First-principles data

GGA-PBEsol gives NaK<sub>5</sub>Se<sub>3</sub> (space group P-62m, No. 189) (remark: doubtful: it includes the strain energy of another functional's geometry) a formation energy of -0.9 eV/atom.